Simulation summary

| compound | case | functional | remark | isotropic ⁵¹V hyperfine coupling constant [MHz] | dipolar ⁵¹V hyperfine coupling T (A∥ = a_iso + 2T) [MHz] |
|---|---|---|---|---|---|
| Si | substitutional vanadium, charge -1, spin 1, about Td symmetry, nucleus: V with 4 Si at 2.44 to 2.45 Å, part of the defect and with the most spin | DD-PBE0 on HSE06 geometries | transition-metal guests' couplings missed their lab check; the orbital term is left out, and may be large | -26.4 | 0.00 |